Simulation summary

crystal  space group  theory  formation energy from the elements [eV/atom]  expt.
NaFeO2  P41212  HSE06  -1.79  Na2Fe2O4 (phase not stated): formation enthalpy -1330.5 kJ/mol, or -1.7237 eV/atom (298 K)
C₃Ca₂K₂O₉  R3  r²SCAN+rVV10  -2.29  -
Ag₂Bi₂Ca  Cmcm  r²SCAN+rVV10  -0.34  -
AuMo₁₂O₄₈Sc₇  P1  r2SCAN  -2.50  -
Ba₂GeS₄  P2₁/m  r2SCAN  -1.72  -
AsSc₂Se  P6₃/mmc  PBEsol  -1.61  -
GeS₃  P2₁/m  r²SCAN+rVV10  -0.07  -
Ba₄Bi₄Se₁₁  Pnnm  r²SCAN+rVV10  -1.25  -